Within hybrid DFT (HSE06), the (11-20) surface of BaCeN2 (space group P63/mmc) (5.5 Å film) is found to have a calculated minimum direct energy gap of 0.906 eV.
Within DFT (r2SCAN), a neutral H interstitial in InGaBP3 (space group Cm) (36-atom cell) is found to have a maximum change in position of a host atom of 0.607 Å.
a (11-20)-oriented ZnSnSbBi surface (space group R3m) (4.5 Å thick) was studied in DFT-LDA (remark: doubtful: it includes the strain energy of another functional's geometry), where its surface energy equals 0.45 J m⁻².
Within DFT (r2SCAN), the (110) surface of NiAgAl2 (space group P4/mmm) (12.3 Å film) is found to have a N(E) within ~0.2 eV of E$_F$ of 0.261 states/eV per atom.
Pb on the Bi site in BaSrBiSbO$_6$ (space group R3) (1 out of 4) was studied in DFT (r2SCAN) (remark: doubtful), where its net magnetic moment of the simulation cell (spin only) equals 0.926 μB.
Hg on the In site in Mg$_2$InBi (space group Pmmn) (1 out of 8) was studied in DFT (PBEsol) (remark: doubtful), where its ΔE$_{sub}$ equals -0.37 eV.
a (11-20)-oriented BaSr$_2$Cu surface (space group R-3m) (10.9 Å thick) was studied in hybrid DFT (HSE06), where its calculated energy gap equals 0.00 eV.
Within TM, a (100)-oriented VCr$_5$ surface (space group Cmmm) (12.0 Å thick) (remark: doubtful: it includes the strain energy of another functional's geometry) is found to have a surface energy of 3.76 J m⁻².
BaNiGa2 (space group P21/m) was studied in DFT-LDA, where its calculated energy gap equals 0.00 eV.
Within DFT (PBEsol), Ag on the Pt site in Pt$_2$ZnGa$_2$ (space group P-3m1) (x_Ag = 16.7%) is found to have a N(E) within ~0.4 eV of E$_F$ of 0.260 states/eV per atom.
Within DFT (r2SCAN), a (10-10)-oriented Zr$_3$Ti$_3$SiAs$_2$ surface (space group P-62m) (17.9 Å thick) is found to have a surface energy of 1.96 J m⁻².
Na$_2$ZnSiSe$_4$ (space group I-4) was studied in PET-MAD-S 1.6 (machine-learned potential), where its cell volume per atom equals 25.5 Å³/atom.
Mg on the vanadium site in pyrochlore Y$_2$V$_2$O$_7$ (1 out of 8) was studied in r2SCAN+rVV10, where its N(E) within ~0.4 eV of E$_F$ equals 0.191 states/eV per atom, its spin polarization near the Fermi level equals 99.78 %, its net magnetic moment of the simulation cell (spin only) equals 5 μB and its highest spin moment of any atom equals 0.826 μB.
Within hybrid DFT (HSE06), a (110)-oriented half-Heusler LiGaSi surface (4.1 Å thick) is found to have a calculated energy gap of 0.36 eV.
In the lab, ZnSe (F-43m) shows a band gap of 2.7 eV (bulk). zinc(II) selenide (space group R3m) was studied in hybrid DFT (HSE06), where its calculated maximum gap around the Fermi energy equals 2.452 eV and its calculated ε(lowest unoccupied) − ε(highest occupied) equals 2.452 eV.
a (100)-oriented Zr$_2$PdSi$_2$ surface (space group Immm) (5.7 Å thick) was studied in hybrid DFT (HSE06) (remark: doubtful: it includes the strain energy of another functional's geometry), where its surface energy equals 2.24 J m⁻².